Simulation summary

According to LAK, tetragonal CoLaGe3 (space group I4mm) (r2SCAN structure) has a v_F (Fermi-surface average) of 5.42 ×10⁵ m/s. At the GGA-PBEsol level, InTe (space group Fm-3m) (r2SCAN structure) (remark: without dispersion, so weakly bound layers or chains may lie too far apart) shows a v_F (Fermi-surface average) of 10.8 ×10⁵ m/s. At the LAK level, orthorhombic Sn3Ti2 (space group Cmce) (r2SCAN structure, axes a < c < b) shows a v_F (Fermi-surface average) of 3.64 ×10⁵ m/s. According to r2SCAN + SOC, monoclinic tantalum(IV) telluride (space group C2/m) (r2SCAN structure, axes b < c < a) (remark: without dispersion, so weakly bound layers or chains may lie too far apart) has a v_F (Fermi-surface average) of 3.66 ×10⁵ m/s. According to HSE, tetragonal CuZr4P (space group P4/mcc) (r2SCAN structure) has a v_F (Fermi-surface average) of 4.05 ×10⁵ m/s. At the HSE level, LaRu3Si2 (space group P6/mmm) (r2SCAN structure) shows a v_F (Fermi-surface average) of 5.24 ×10⁵ m/s. At the HSE level, orthorhombic Al2Ru3B2 (space group Cmmm) (r2SCAN structure, axes c < a < b) shows a v_F (Fermi-surface average) of 6.78 ×10⁵ m/s. At the GGA-PBEsol level, tetragonal InNi2Ti2 (space group P42/mnm) (r2SCAN structure) shows a v_F (Fermi-surface average) of 2.77 ×10⁵ m/s. According to LAK, L21 AlZrNi2 (r2SCAN structure) (remark: the lattice has imaginary phonons at 295 K in one or more functionals) has a v_F (Fermi-surface average) of 3.76 ×10⁵ m/s. At the HSE level, hexagonal Zr5GeSb3 (space group P63/mcm) (r2SCAN structure) shows a v_F (Fermi-surface average) of 4.56 ×10⁵ m/s. At the r²SCAN level, orthorhombic OsTiSi (space group Ima2) (r2SCAN structure, axes c < a < b) shows a v_F (Fermi-surface average) of 2.98 ×10⁵ m/s. At the HSE level, L10 HgPt (r2SCAN structure) shows a v_F (Fermi-surface average) of 14.1 ×10⁵ m/s. According to GGA-PBEsol, β-ZrSi (space group Cmcm) (r2SCAN structure, axes c < a < b) has a v_F (Fermi-surface average) of 6.05 ×10⁵ m/s. At the GGA-PBEsol level, orthorhombic RhSc3C4 (space group Immm) (r2SCAN structure, axes a < b < c) (remark: the lattice has imaginary phonons at 295 K in one or more functionals) shows a v_F (Fermi-surface average) of 4.19 ×10⁵ m/s. At the HSE level, trigonal Ti6O (space group P-31m) (r2SCAN structure) shows a v_F (Fermi-surface average) of 3.68 ×10⁵ m/s. At the HSE level, hexagonal Nb5Si3B (space group P63/mcm) (r2SCAN structure) shows a v_F (Fermi-surface average) of 4.81 ×10⁵ m/s. According to HSE, Rh2P (space group Fm-3m) (r2SCAN structure) has a v_F (Fermi-surface average) of 10.8 ×10⁵ m/s. At the r²SCAN level, ZrPtSi (space group Pnma) (r2SCAN structure, axes b < a < c) shows a v_F (Fermi-surface average) of 3.41 ×10⁵ m/s. According to r2SCAN + SOC, Nb5Cu4Si4 (space group I4/m) (r2SCAN structure) has a v_F (Fermi-surface average) of 3.59 ×10⁵ m/s. According to r2SCAN + SOC, hexagonal Mo5Ge3C (space group P63/mcm) (r2SCAN structure) has a v_F (Fermi-surface average) of 3.10 ×10⁵ m/s. According to r2SCAN + SOC, Nb5Ge3B (space group P63/mcm) (r2SCAN structure) has a v_F (Fermi-surface average) of 3.92 ×10⁵ m/s. At the r2SCAN + SOC level, tetragonal CdCu2Ca5 (space group I4/mcm) (r2SCAN structure) shows a v_F (Fermi-surface average) of 4.41 ×10⁵ m/s. According to r²SCAN, tetragonal Sn4RhLi (space group I4/mcm) (r2SCAN structure) has a v_F (Fermi-surface average) of 7.53 ×10⁵ m/s. According to LAK, Au4Al (space group P213) (r2SCAN structure) has a v_F (Fermi-surface average) of 5.93 ×10⁵ m/s. According to GGA-PBEsol, hexagonal ReNbSi (space group P-62m) (r2SCAN structure) has a v_F (Fermi-surface average) of 2.84 ×10⁵ m/s. According to r²SCAN, body-centered cubic elemental potassium (r2SCAN structure) has a v_F (Fermi-surface average) of 8.42 ×10⁵ m/s. According to LAK, TiIrGe (space group Pnma) (r2SCAN structure, axes b < a < c) has a v_F (Fermi-surface average) of 2.41 ×10⁵ m/s. At the r2SCAN + SOC level, cubic Ni2Zr (space group Fd-3m) (r2SCAN structure) (remark: the lattice has imaginary phonons at 295 K in one or more functionals) shows a v_F (Fermi-surface average) of 2.64 ×10⁵ m/s. According to LAK, cubic Ni2LiSi (space group Fm-3m) (r2SCAN structure) has a v_F (Fermi-surface average) of 5.94 ×10⁵ m/s. According to HSE, L12 scandium trialuminide (space group Pm-3m) (r2SCAN structure) has a v_F (Fermi-surface average) of 10.6 ×10⁵ m/s. According to r²SCAN, CaCd2 (space group Imma) (r2SCAN structure, axes a < b < c) has a v_F (Fermi-surface average) of 7.04 ×10⁵ m/s. According to r²SCAN, L21 AlScCu2 (r2SCAN structure) has a v_F (Fermi-surface average) of 6.71 ×10⁵ m/s.